{"formula": "tetragonal IrIn3", "sg": "P42/mnm", "case": "(111) surface plane, outermost layer half a plane of In, subsurface In", "xc": "DFT (r2SCAN)", "In surface-atom displacement along the outward normal, referenced to the slab center [angstrom]": -0.05}